First-principles data

Formula; Space group; Case; Functional; 50% thermal conductivity accumulation frequency [1/cm]; 90% thermal conductivity accumulation frequency [1/cm]
SrCaMgSbAs; Cmc2_1, No. 36; for T = 600 K; r²SCAN+rVV10; 42; 117
Y4C7; P2_1/c, No. 14; for T = 300 K; r2SCAN meta-GGA; 65; 147
BiFeO3; C2/c; at 300 K; r²SCAN+U; 50; 268
NaCe3GeS7; P6_3, No. 173; for T = 300 K; r2SCAN meta-GGA; 37; 89